Formula & System & Functional & Remark & Quadrupole coupling C_Q of ⁷¹Ga [MHz] \\
\hline
amorphous oxide of Ga and Zn in the atomic ratio 1:1 & Ga atom (bonded to 4 O; 3.94 Å from the defect) at an O vacancy (charge 0; the missing O was bonded to 1 Ga and 3 Zn; nearest metals Zn at 1.4 Å, Zn at 1.8 Å, Zn at 2.1 Å, Ga at 2.2 Å and Ga at 3.5 Å) & HSE06 on r2SCAN geometries & such values missed their lab check; a learned potential made the glass & -15.1 \\
amorphous oxide of In and Ga in the atomic ratio 1:2 & Ga atom (bonded to 6 O; to 4 O without the defect; 2.92 Å from the defect) at interstitial H (charge +1; as a hydroxyl; nearest metals Ga at 2.3 Å, Ga at 2.7 Å, In at 2.7 Å, Ga at 2.8 Å and Ga at 2.9 Å) & HSE06 on r2SCAN geometries & such values missed their lab check; a learned potential made the glass; includes a lasting rearrangement of the glass & -11.9 \\
non-crystalline In–Ga–Zn oxide with [In]:[Ga]:[Zn] = 2:3:1 & Ga atom (bonded to 5 O; 3.55 Å from the defect) at an O vacancy holding one H (charge -1; as H on metal; the missing O was bonded to 2 In and 2 Ga; nearest metals In at 1.6 Å, In at 2.1 Å, Ga at 2.2 Å, Ga at 2.3 Å and Zn at 3.4 Å) & LAK on r2SCAN geometries & such values missed their lab check; a learned potential made the glass; metals trap two of the electrons, and in HSE06 such forms are almost never as stable as charge +1 & -19.5 \\
non-crystalline In–Ga–Zn oxide with [In]:[Ga]:[Zn] = 1:4:1 & Ga atom (bonded to 4 O and 1 H; to 4 O without the defect; 2.12 Å from the defect) at interstitial H (charge -1; as H on metal; nearest metals Ga at 1.6 Å, Ga at 2.1 Å, In at 3.1 Å, Ga at 3.3 Å and Ga at 3.4 Å) & LAK on r2SCAN geometries & such values missed their lab check; a learned potential made the glass; usually not the lowest form at this charge; includes a lasting rearrangement of the glass & 24.4 \\
amorphous In-Ga-Zn oxide (In:Ga:Zn = 2:1:3) & Ga atom (bonded to 4 O at 1.81 to 1.89 Å), defect-free, quenched sample 6 & HSE06 on r2SCAN geometries & such values missed their lab check; a learned potential made the glass & 16.1 \\
amorphous oxide of Ga and Zn in the atomic ratio 5:1 & Ga atom (bonded to 4 O; 3.94 Å from the defect) at interstitial H (charge -1; as H on metal; nearest metals Zn at 1.6 Å, Ga at 1.7 Å, Ga at 3.0 Å, Ga at 3.1 Å and Ga at 3.6 Å) & LAK on r2SCAN geometries & such values missed their lab check; a learned potential made the glass; usually not the lowest form at this charge & 13.5 \\
a-InGaZnO4 (low density, 4.75 g/cc) & Ga atom (bonded to 4 O; 3.68 Å from the defect) at an O vacancy holding one H (charge -1; as H on metal; the missing O was bonded to 2 In, 1 Ga and 1 Zn; nearest metals In at 1.7 Å, Ga at 2.0 Å, In at 2.4 Å, Zn at 2.7 Å and Zn at 3.4 Å) & LAK on r2SCAN geometries & such values missed their lab check; a learned potential made the glass; it may ionize in a larger cell; metals trap two of the electrons, and in HSE06 such forms are almost never as stable as charge +1 & 21.8 \\
non-crystalline In–Ga–Zn oxide with [In]:[Ga]:[Zn] = 4:1:1 & Ga atom (bonded to 4 O; 3.20 Å from the defect) at an O vacancy (charge +2; the missing O was bonded to 2 In, 1 Ga and 1 Zn; nearest metals Zn at 2.2 Å, Ga at 2.3 Å, In at 2.5 Å, In at 2.5 Å and Ga at 3.2 Å) & HSE06 on r2SCAN geometries & such values missed their lab check; a learned potential made the glass; includes a lasting rearrangement of the glass & 14.1 \\